We ran transition-state theory on r2SCAN+rVV10 on the reaction Al(iBu)3 → AlC4H9* + C4H9* + C4H9* (in which further bonds part too; Al(iBu)3 = triisobutylaluminium) on bare Ru(0001) (1.57 nm² cell, gas at 10 Pa) (remark: this method missed its lab check on sticking probabilities; an upper limit; no saddle was found; other bonds change too) and found that its log10 of the net rate per site in s⁻¹ at 150 °C, ignoring competing reactions is 4.3, its log10 of the net rate per site in s⁻¹ at 250 °C, ignoring competing reactions is 4.2, its log10 of the net rate per site in s⁻¹ at 350 °C, ignoring competing reactions is 4.2 and its log10 of the net rate per site in s⁻¹ at 450 °C, ignoring competing reactions is 4.1.

When the aqueous-phase reaction of H3PO4, aided by H3O⁺, with the silicon nitride model compound Si(NHSiH3)2F-NHSiH3 to break the Si–N bond (3 further explicit waters, etchant at 1 mol/L, its parts already together, associative path) is calculated with ωB97M-V/SMD//B3LYP-D4 (remark: this method missed its lab check; ωB97M-V's Si-N barriers are far below those from measured etch rates), the ΔG‡ at 25 °C (maximum rise in G from the reactants or any prior minimum) is 20.7 kJ mol⁻¹ and the log10(k_Eyring/s⁻¹) per bond at 25 °C with 1 mol/L pre-associated etchant is 9.2.

We ran LAK on r2SCAN geometries on an In atom (bonded to 5 O; 3.83 Å from the defect) at an O vacancy holding one H (charge +1; as H on metal; the missing O was bonded to 3 In; nearest metals In at 2.0 Å, In at 2.5 Å, Zn at 2.8 Å, In at 2.9 Å and In at 3.3 Å) in amorphous oxide with a metal composition of In:Ga:Zn = 4:2:3 (remark: such values missed their lab check, which had only other elements; a learned potential made the glass) and found that its C_Q(¹¹⁵In) is 350 MHz.

When the reaction MoCl5 → MoCl4* + Cl* at a full inhibitor layer of benzotriazole (bound by benzotriazole + OH* → C6H4N3* + H2O; 3.6 per nm²), less one molecule per cell, on amorphous Al2O3 surface bearing 7.2 OH groups per nm² (1.11 nm² cell, gas at 10 Pa) is calculated with transition-state theory on optB88-vdW//r2SCAN+rVV10 (remark: not checked against measurements; a product has no bond to the surface, and might desorb; an unconfirmed saddle; one patch of a glass that a learned potential made; other bonds change too; the product can fall back, so it assumes a further step that takes 1 s; the slab has a lower form; with estimated vibrations), the log10 of the net rate per site in s⁻¹ at 250 °C, ignoring competing reactions is 2.9, the log10 of the net rate per site in s⁻¹ at 400 °C, ignoring competing reactions is 0.9 and the log10 of the net rate per site in s⁻¹ at 550 °C, ignoring competing reactions is -1.8.